## triclinic Sr3Zn3Ga (#2), Hg at the Zn position (next to 2 Zn), 1 of 12 replaced
HSE results
remark: doubtful: it includes the strain energy of another functional's geometry
substitution energy E_sub: -0.69 eV

## SnGa4S7 (Pc), P substituting for S (site 4 of 7), 1 in 14
r²SCAN results
substitution energy E_sub: 2.13 eV

## antiperovskite Y3AlC, Hg at the Al position, 1 of 8 replaced
PET-OMat-S (machine-learned potential) results
substitution energy E_sub: 0.09 eV

## monoclinic Sc6SbSe5 (#12), S at the Se position (site 1 of 3), 1 of 20 replaced
GGA-PBEsol results
substitution energy E_sub: -0.72 eV

## ilmenite-type ZnGeO3 (R-3), Ni substituting for Ge, 1 in 8
r²SCAN results
substitution energy E_sub: 2.80 eV

## orthorhombic Ga3Al3P2As4 (#25), Si at the Ga position (next to 3 As and 1 P), 1 of 6 replaced
HSE results
remark: doubtful: it includes the strain energy of another functional's geometry
substitution energy E_sub: 1.85 eV

## tetragonal Rh4ZnGe2 (#123), Li at the Zn position, 1 of 4 replaced
BEEF-vdW results
remark: doubtful: it includes the strain energy of another functional's geometry
substitution energy E_sub: -0.46 eV

## monoclinic RbNaZnS2 (#15), Cu at the Zn position, 1 of 6 replaced
GGA-PBEsol results
substitution energy E_sub: 1.78 eV